cubic ZnIrMnTi (F-43m) / DFT-r2SCAN / Fermi-level density of states g(E<sub>F</sub>) in the presence of SOC: 0.59 per eV per atom / E<sub>coh</sub> (SOC): 4.45 eV per atom
orthorhombic Au<sub>4</sub>Cu<sub>8</sub>Ge (Pmm2) / DFT-r2SCAN / Fermi-level density of states g(E<sub>F</sub>) in the presence of SOC: 0.31 per eV per atom
orthorhombic Pt<sub>3</sub>RhNi<sub>2</sub> (Cmmm) / DFT-r2SCAN / Fermi-level density of states g(E<sub>F</sub>) in the presence of SOC: 1.08 per eV per atom / E<sub>coh</sub> (SOC): 5.06 eV per atom
tetragonal AlZnAu<sub>2</sub>Ca (I-4m2) / DFT-r2SCAN / Fermi-level density of states g(E<sub>F</sub>) in the presence of SOC: 0.45 per eV per atom
hexagonal In<sub>3</sub>PtPd<sub>2</sub>Sc<sub>3</sub> (P-62m) / DFT-r2SCAN / Fermi-level density of states g(E<sub>F</sub>) in the presence of SOC: 0.83 per eV per atom
monoclinic Bi<sub>5</sub>Y<sub>6</sub>Se (C2/m) / r2SCAN+rVV10 / Fermi-level density of states g(E<sub>F</sub>) in the presence of SOC: 0.22 per eV per atom
orthorhombic SnIn<sub>2</sub>Mg<sub>3</sub> (Cmmm) / DFT-r2SCAN / Fermi-level density of states g(E<sub>F</sub>) in the presence of SOC: 0.36 per eV per atom
Hf3Zr3GaBi2 (P-62m) / DFT-r2SCAN / Fermi-level density of states g(E<sub>F</sub>) in the presence of SOC: 0.32 per eV per atom
hexagonal Sc<sub>4</sub>C<sub>2</sub>BiAs (P-6m2) / DFT-r2SCAN / Fermi-level density of states g(E<sub>F</sub>) in the presence of SOC: 0.27 per eV per atom
trigonal PtSrSbO<sub>6</sub> (P312) / DFT-r2SCAN / Fermi-level density of states g(E<sub>F</sub>) in the presence of SOC: 0.50 per eV per atom
orthorhombic AuBa<sub>3</sub> (Pnma) / DFT-r2SCAN / Fermi-level density of states g(E<sub>F</sub>) in the presence of SOC: 0.86 per eV per atom
orthorhombic Pt<sub>8</sub>La<sub>2</sub>Si (Amm2) / DFT-r2SCAN / Fermi-level density of states g(E<sub>F</sub>) in the presence of SOC: 0.45 per eV per atom / E<sub>coh</sub> (SOC): 5.86 eV per atom
rhombohedral Al<sub>3</sub>Au<sub>6</sub>Y<sub>2</sub> (R-3c) / DFT-r2SCAN / Fermi-level density of states g(E<sub>F</sub>) in the presence of SOC: 0.39 per eV per atom
YbCu3Mn4O12 (Im-3) / r2SCAN+U / Fermi-level density of states g(E<sub>F</sub>) in the presence of SOC: 0.35 per eV per atom
cubic RhRuMnTa (F-43m) / DFT-r2SCAN / Fermi-level density of states g(E<sub>F</sub>) in the presence of SOC: 0.17 per eV per atom / E<sub>coh</sub> (SOC): 6.05 eV per atom
hexagonal Bi<sub>2</sub>VHf<sub>6</sub> (P-62m) / DFT-r2SCAN / Fermi-level density of states g(E<sub>F</sub>) in the presence of SOC: 0.55 per eV per atom